Calculated properties

C$_{10}$H$_{12}$Sb$_2$O$_4$ (P$\bar{1}$, #2) by HSE06+D3(BJ) => calculated E$_g$^dir 4.751 eV
As$_2$O$_5$ (P6$_3$/mmc, #194) by r²SCAN+D3(BJ) => calculated E$_g$^dir 1.998 eV
tin zirconium lead oxide (Sn$_2$ZrPbO$_6$) (P4mm, #99) by HSE06 hybrid DFT => calculated E$_g$^dir 3.341 eV
zinc titanium fluoride (ZnTiF$_6$) (Fm$\bar{3}$m, #225), 8 GPa by DFT (PBEsol) => calculated E$_g$^dir 4.138 eV
Cd$_6$SiO$_8$ (Fm$\bar{3}$m, #225), 2 GPa by HSE12s => calculated E$_g$^dir 1.709 eV
ordered HfS$_{1.2}$Te$_{0.8}$ (P3m1, #156), +2.25% (0001) biaxial strain, out-of-plane dimension fixed by HSE06+D3(BJ) => calculated E$_g$^dir 0.825 eV
C$_2$H$_{12}$Ga$_2$N$_2$ (P2$_1$/c, #14), 1.5 GPa by HSE06+D3 => calculated E$_g$^dir 6.002 eV
zinc sulfide (ZnS) (P3m1, #156), (10$\bar{1}$0) biaxial strain, ε = +2% by DFT (PBEsol) => calculated E$_g$^dir 1.871 eV [observed: unstrained ZnS (β, F-43m): band gap 3.6 eV (0 K)]
In3AsS3 (Cm) by v2-sregTM => calculated E$_g$^dir 0.669 eV
Na$_2$SnH$_5$F (I4mm, #107) by HSE06 hybrid DFT => calculated E$_g$^dir 1.439 eV
zinc lead tin sulfide (ZnPb$_2$SnS$_4$) (C2/m, #12) by LC-ωPBE (remark: doubtful: the step to a band edge, which was taken from another method's bands, may not hold here) => calculated E$_g$^dir 5.159 eV
monoclinic AlNbO$_4$ (C2/m, #12), under uniaxial strain of +0.75% in the [010] direction by GW (G₀W₀@HSE06) => calculated E$_g$^dir 6.451 eV
SbNS2Cl6 (Immm), at 8 GPa by r²SCAN+D3(BJ) => calculated E$_g$^dir 1.265 eV
CS$_2$ (P4$_2$/mnm, #136) by r²SCAN+rVV10 => calculated E$_g$^dir 3.103 eV
3R-ScAgO$_2$ by rSCAN => calculated E$_g$^dir 3.237 eV
Zr$_3$Ge$_2$SiN$_8$ (R3m, #160) by HSE06 hybrid DFT (remark: doubtful) => calculated E$_g$^dir 0.697 eV
platinum silver sulfide (Pt$_2$AgS$_4$) (P2/m, #10) by r²SCANh => calculated E$_g$^dir 1.504 eV
hafnium platinum selenide (HfPtSe$_4$) (P1, #1) by HSE06+D3(BJ) => calculated E$_g$^dir 1.142 eV
Ag$_2$CdSnTeS$_2$Se (Cm, #8) by HSE06 hybrid DFT => calculated E$_g$^dir 0.790 eV
AgC$_2$N$_3$ (Pnma, #62) by r2SCAN meta-GGA => calculated E$_g$^dir 3.978 eV
magnesium tin chloride (MgSnCl$_6$) (R$\bar{3}$, #148) by DD-PBE0 => calculated E$_g$^dir 4.610 eV
Ge$_2$Sb$_2$Se$_5$ (Cm, #8) by HSEsol => calculated E$_g$^dir 0.383 eV
Ag$_2$ZnSiSSe$_3$ (Cm, #8), (001) biaxial strain, ε = +2.4% by evGW0@r²SCAN => calculated E$_g$^dir 1.817 eV
monoclinic CaTiP2O8 (C2/m, #12) by HSE06 hybrid DFT => calculated E$_g$^dir 4.151 eV